{"compound": "gas-phase reaction GeH → Ge + H", "method": "ωB97M(2)//PBE0-D3(BJ)", "enthalpy of bond dissociation at 298 K [kJ mol⁻¹]": 269.2}
{"compound": "perovskite SrTiO3 with 2 substitutional La_Sr and 1 V_Sr in 4 formula units", "system": "lowest arrangement found, stress-free, space group Amm2, pseudocubic axes a ≤ b ≤ c", "method": "r2SCAN+rVV10", "remark": "not checked against measurements; from finite fields, so perhaps 2-3% low", "electronic dielectric constant along a": 5.69, "high-frequency dielectric constant along b": 5.69, "ε^∞_cc": 5.64}
{"compound": "regular In-O bonding site near the all-amorphous interface of HfO2 on InGaZn4O7", "system": "0.7 Å into the amorphous InGaZn4O7 from interface 2, total charge 0, reaction: In-O + H2 → In-H + H-O", "method": "DFT-HSE06", "remark": "one path at one site in one model; not checked against measurements", "energy of the initial state with respect to the neutral site plus free H2 [eV]": 0.22, "transition-state energy, ETS, with the bare neutral site and H2 in the gas phase as the energy zero [eV]": 1.66, "ΔEFS vs. neutral site + H2(g) [eV]": 0.23}
{"compound": "CHCHN on the Si-terminated (111) surface of NiSi2", "method": "rev-vdW-DF2", "remark": "this method missed its lab check", "formation energy E_f with respect to gaseous CH4, NH3 and H2 [eV]": 2.86}
{"compound": "Ru4 adsorbed on single-layer 1T-SnS2", "system": "no reaction with the surface", "method": "HSE06+D3(BJ)//r2SCAN+rVV10", "remark": "the same calculation in r2SCAN+rVV10 missed its lab check; rests on an intact structure that is metastable against reacting with the surface; the program warned about an electronic state; the flat form isn't level", "energy of the heaped or upright form less the flat-lying form [eV]": 2.18}
{"compound": "rhombohedral Sb2Te3", "system": "interstitial chromium, using elemental reference phases for the atomic chemical potentials", "method": "rev-vdW-DF2 with HSE06 band edges", "remark": "an unsure finite-size correction; a lower state may be missing; not checked against measurements", "midgap formation energy [eV]": 1.16, "stable charge state q at midgap EF [e]": 1}
{"compound": "Cu", "space_group": "Fm-3m", "system": "freestanding 3.04-nm-thick (100)-oriented thin film, 17 ML thick", "method": "DFT-r2SCAN", "relaxed d_1,2 (top layer = 1) [Å]": 1.738, "relaxed d_2,3 (top layer = 1) [Å]": 1.799, "relaxed d_3,4 (top layer = 1) [Å]": 1.790}
{"compound": "adsorbed AlCl3 on Si(110):H with every surface Si site bearing one H", "system": "adsorbed as the whole molecule, 0.80 per square nanometre", "method": "RPA@PBEsol//r2SCAN+rVV10", "remark": "not checked against measurements; counts from the monomer, though the vapour can be largely dimers", "adsorption energy E_ads (negative = exothermic) [eV]": -0.49}
{"compound": "the reaction Rh(C2H4)2(Cp)* → Rh(cyclo[CCHCHCHCH])(C2H4)2* + H* on Rh(111) precovered with 1.9 (Cp) per nm²", "system": "1.57 nm² cell", "method": "rev-vdW-DF2", "remark": "this method missed its lab check on clean surfaces' barriers; any barrier to entering the layer is left out", "apparent activation energy relative to the gas-phase reactant [eV]": -0.57}
{"compound": "3C-SiC", "space_group": "F-43m", "system": "Ba on C's site", "method": "DFT-HSE06", "remark": "a further charge may be stable", "most positive thermodynamically stable charge state [e]": 4, "lower end of the stable charge-state range [e]": 0.00}
{"compound": "Ir(CH2CHCCH2)Cp adsorbed on Ir(111)", "method": "r2SCAN+rVV10//rev-vdW-DF2", "remark": "the same calculation in rev-vdW-DF2 missed its lab check", "energy of formation from Ir(s), CH4(g) and H2(g) [eV]": 8.47}
{"compound": "TiSi2", "space_group": "Fddd", "system": "S_i migration, in its equilibrium configuration S kicks out a host Si atom and occupies its site", "method": "r2SCAN+rVV10 on rescaled r2SCAN geometries", "remark": "not checked against measurements", "activation barrier for 3D migration neglecting zero-point vibrational energy [eV]": 1.27, "energy barrier to diffusion in 3D with zero-point vibrational energy from r2SCAN [eV]": 1.26}
{"compound": "organosilicate glass (SiCOH) with CH3/Si = 1 (Si22C22O33H66 model)", "system": "reaction Si-O + H2 → Si-H + H-O of one molecule with one Si-O bond, at one 1.63 Å bond picked as typical, with the attacked Si bonded to 3 O and 1 C, and the leaving O to 2 Si at an angle of 148° to the bond, before the molecule comes", "method": "r2SCAN+rVV10", "remark": "the glass is a bond-switching model", "Bader charge on the attacked Si atom [e]": 3.15, "Bader charge q(O) of the leaving atom [e]": -1.65}
{"compound": "bare cubic TaN(100), distorted", "system": "C atom (bonded to H, 2 C and Hf; one of 5 alike) of intact adsorbed HfCp(NMe2)3, coverage 0.65 per nm²", "method": "PBEsol ΔSCF on r2SCAN+rVV10 geometries", "remark": "not checked against measurements; the thin slab distorts; the surface is metastable, as it has a lower form; the slab is probably too thin, so it may be 0.4 eV off; a bond of the surface opens; the hole is probably overscreened in this small cell; a charge-transfer final state, so the main line may lie higher", "core-level C 1s binding-energy shift (relative to C bonded to H, 2 C and Hf in gaseous HfCp(NMe2)3, after adding the adsorbate-free surface's work function) [eV]": -1.29}
{"compound": "Cu2O(100) with 5.6 bridging OH per nm² (a model of copper's native oxide) versus methylated amorphous SiO2 (a model of SiOCH), with 2.8 Si-CH3 and 1.4 OH per nm²", "system": "initial uptake of bis(ethylcyclopentadienyl)ruthenium with no inhibitor, precursor at 10 Pa", "method": "transition-state theory on HSE06-D3(BJ)//r2SCAN+rVV10 (no better than guessing on published processes)", "remark": "r2SCAN+rVV10 missed its lab check on sticking probabilities; first steps on ideal surfaces, not a film's selectivity; one patch of a glass that a learned potential made; the slab may have a lower form; this approach missed its lab check on selectivity; uptake on SiOCH may be too high; uptake on oxidised Cu may be too high", "log10 of the uptake rate on oxidised Cu over that on SiOCH at 250 °C": 10.2, "log10 of the uptake rate on oxidised Cu over that on SiOCH at 350 °C": 8.0}
{"compound": "amorphous SiN:H network in which H makes up 20% of the atoms (Si44N62H26 cell)", "system": "one Kr atom, at the minimum-energy site of one simulation cell, centre 0.73 Å from the closest atom of the guest-free glass, closest contact Kr···H = 2.29 Å", "method": "r2SCAN+rVV10", "remark": "not checked against measurements; the glass is a bond-switching model", "insertion energy (from the gas phase, negative when bound) [eV]": 0.45, "zero-point vibrational energy (ZPVE) correction to the solution energy [eV]": 0.02}